Computed values

At the r²SCAN + spin-orbit coupling level, lithium calcium manganese hydride (LiCaMnH8) (I-4) shows a VB spin splitting of 4 meV, a spin splitting of the conduction band of 0.00 meV and a conduction band spin splitting parameter αc of 0.05 eV Å.

At the r²SCAN + spin-orbit coupling level, cesium lithium rhenium oxide (CsLiRe2O8) (P-3m1) shows a VB spin splitting of 0.00 meV, a valence-band spin-splitting coefficient α of 0.00 eV Å, a spin splitting of the conduction band of 0.00 meV and a conduction band spin splitting parameter αc of 0.00 eV Å.

According to r²SCAN + spin-orbit coupling, AgZnAlF6 (P-31c) has a VB spin splitting of 0.00 meV, a valence-band spin-splitting coefficient α of 0.00 eV Å, a spin splitting of the conduction band of 0.00 meV and a conduction band spin splitting parameter αc of 0.00 eV Å.

At the r²SCAN + spin-orbit coupling level, yttrium gold telluride (YAuTe2) (P-421m) shows a VB spin splitting of 44 meV, a valence-band spin-splitting coefficient α of 1.2 eV Å, a spin splitting of the conduction band of 19 meV and a conduction band spin splitting parameter αc of 0.73 eV Å.

At the r²SCAN + spin-orbit coupling level, C8H9IO2 (Cmc21) shows a VB spin splitting of 14 meV, a valence-band spin-splitting coefficient α of 0.17 eV Å, a spin splitting of the conduction band of 0.00 meV and a conduction band spin splitting parameter αc of 0.06 eV Å.

At the r²SCAN + spin-orbit coupling level, Cs6Te2Se (Immm) shows a VB spin splitting of 0.00 meV, a valence-band spin-splitting coefficient α of 0.00 eV Å, a spin splitting of the conduction band of 0.00 meV and a conduction band spin splitting parameter αc of 0.00 eV Å.

According to r²SCAN + spin-orbit coupling, Pa(SeO3)2F (C2/c) has a VB spin splitting of 0.00 meV, a valence-band spin-splitting coefficient α of 0.00 eV Å, a spin splitting of the conduction band of 0.00 meV and a conduction band spin splitting parameter αc of 0.00 eV Å.

At the r²SCAN + spin-orbit coupling level, monoclinic sodium azide shows a VB spin splitting of 0.00 meV, a valence-band spin-splitting coefficient α of 0.00 eV Å, a spin splitting of the conduction band of 0.00 meV and a conduction band spin splitting parameter αc of 0.00 eV Å.